First-principles data

Hg₄Mg₅ZnS₄Te₆ in No. 6 | WC | calculated band gap: 0.00 eV
GeS₂ (germanium(IV) sulfide) in No. 154, (0001) face, t_film = 9.2 Å | r2SCAN (remark: doubtful: it includes the strain energy of another functional's geometry) | γ_surf: 0.60 J/m2